Computed values

InGaZnO4 in P2/m, vacancy-Hf pair (Va_In–Hf_In), Ga and Zn ordered in rows, charge -1, spin 1/2, on the In site with 6 O at a mean 2.19 Å and the In site with 6 O at a mean 2.19 Å, about C1 symmetry, nucleus: In with 6 O at 2.09 to 2.27 Å, 2.23 Å from the atom with the most spin | DFT-HSE06 (remark: the isotropic part lacks core polarization) | Fermi contact hyperfine parameter a of ¹¹⁵In -75.1 MHz | ¹¹⁵In dipolar hyperfine coupling T (A∥ = A_iso + 2T) -2.13 MHz